First-principles data

Compound & Symmetry & Theory & DOS at E$_{F}$ [per eV per atom] \\
\hline
Ga$_{8}$Pt$_{3}$Sr$_{3}$ & C2/m & r²SCAN & 0.30 \\